compound & symmetry & theory & remark & result \\
\hline
BaCaBiPO6 & R3, #146 & r2SCAN meta-GGA & - & reciprocal of the direction-averaged inverse hole effective mass 1.652 m_e \\
barium titanium palladium oxide (Ba2TiPdO6) & Fm-3m, #225 & DFT (PBEsol) & doubtful & reciprocal of the direction-averaged inverse hole effective mass 2.707 m_e \\
NaCd2InSe3S & Cm, #8 & r2SCAN meta-GGA & - & reciprocal of the direction-averaged inverse hole effective mass 0.419 m_e \\
InScB2As4 & I-42m, #121 & r2SCAN meta-GGA & doubtful: the gap is so narrow that the bands may be inverted & reciprocal of the direction-averaged inverse hole effective mass 0.661 m_e \\
TiP2S6 & R3, #146 & rVV10 & - & reciprocal of the direction-averaged inverse hole effective mass 1.220 m_e; polycrystalline shear modulus in the Voigt-Reuss-Hill approximation 14.65 GPa; Young's modulus (Voigt–Reuss–Hill average) 36.28 GPa; elastic constant C11 70.15 GPa; elastic constant C12 20.79 GPa; elastic constant C13 3.16 GPa \\
Mg5S3Te2 & Imm2, #44 & MS0 & - & reciprocal of the direction-averaged inverse hole effective mass 0.573 m_e \\
Li3ClIBr & Cc & PBEsol+D3 & doubtful & reciprocal of the direction-averaged inverse hole effective mass 1.589 m_e \\
BaLaCuSe3 & Cmcm & DFT (PBEsol) & - & reciprocal of the direction-averaged inverse hole effective mass 0.510 m_e \\
W3S5Se & P3m1, #156 & r²SCAN+D3(BJ) & - & reciprocal of the direction-averaged inverse hole effective mass 0.743 m_e \\
ZrSe2Cl2 & C2/m, #12 & r²SCAN+D3(BJ) & doubtful & reciprocal of the direction-averaged inverse hole effective mass 1.109 m_e \\
SrSiSO6 & P312, #149 & PBEsol+D3(BJ) & doubtful & reciprocal of the direction-averaged inverse hole effective mass 5.852 m_e \\
indium aluminum oxide (InAlO3) & R-3, #148 & DFT-LDA & - & reciprocal of the direction-averaged inverse hole effective mass 2.151 m_e \\
barium strontium telluride (BaSrTe2) & R3m, #160 & r2SCAN meta-GGA & - & reciprocal of the direction-averaged inverse hole effective mass 0.409 m_e; energy per atom referenced to the P4/mmm structure 47.97 meV per atom \\
Cu2Ga2Te3S & C2, #5 & r2SCAN meta-GGA & - & reciprocal of the direction-averaged inverse hole effective mass 0.243 m_e; maximum zone-centre vibrational frequency of the computational cell 300.8 cm-1; energy of mixing ΔE_mix (reference states: CuGaS2 and CuGaTe2, both in space group I-42d) 30.51 meV per atom \\
lithium strontium silver phosphide (LiSr2AgP2) & P-6m2, #187 & r2SCAN meta-GGA & - & reciprocal of the direction-averaged inverse hole effective mass 0.171 m_e \\
RbAu3S2 & P-3m1 & DFT (PBEsol) & - & reciprocal of the direction-averaged inverse hole effective mass 0.382 m_e; polycrystalline shear modulus in the Voigt-Reuss-Hill approximation 6.06 GPa; Young's modulus (Voigt–Reuss–Hill average) 15.88 GPa; elastic constant C11 27.47 GPa; elastic constant C12 15.20 GPa \\